Simulation summary

| formula | space group | system | method | remark | result |
|---|---|---|---|---|---|
| C6H5NO7PbS | P-1 | electrons | HSE06 with spin–orbit coupling | The electrons are so heavy that they may hop rather than move in bands, which the calculation assumes | Seebeck coefficient at 600 K (doping 1e+18 per cm³) -731 μV/K; Seebeck coefficient at 600 K (doping 1e+19 per cm³) -532 μV/K; Seebeck coefficient at 600 K (doping 1e+20 per cm³) -334 μV/K; Seebeck coefficient at 600 K (doping 1e+21 per cm³) -130 μV/K |
| Zr2O(AsO4)2 | C2/m | free carriers (electrons) | HSE06 with spin–orbit coupling | - | Seebeck coefficient at 600 K (doping 1e+18 per cm³) -814 μV/K; Seebeck coefficient at 600 K (doping 1e+19 per cm³) -616 μV/K; Seebeck coefficient at 600 K (doping 1e+20 per cm³) -418 μV/K; Seebeck coefficient at 600 K (doping 1e+21 per cm³) -223 μV/K |
| SrF4 | C2/m | electrons | HSE06 with spin–orbit coupling | The electrons are so heavy that they may hop rather than move in bands, which the calculation assumes | Seebeck coefficient at 600 K (doping 1e+18 per cm³) -902 μV/K; Seebeck coefficient at 600 K (doping 1e+19 per cm³) -704 μV/K; Seebeck coefficient at 600 K (doping 1e+20 per cm³) -505 μV/K; Seebeck coefficient at 600 K (doping 1e+21 per cm³) -304 μV/K |
| Ca3Sn2O7 | Cmcm | free carriers (electrons) | r2SCAN with spin–orbit coupling | - | Seebeck coefficient at 600 K (doping 1e+18 per cm³) -480 μV/K; Seebeck coefficient at 600 K (doping 1e+19 per cm³) -285 μV/K; Seebeck coefficient at 600 K (doping 1e+20 per cm³) -115 μV/K |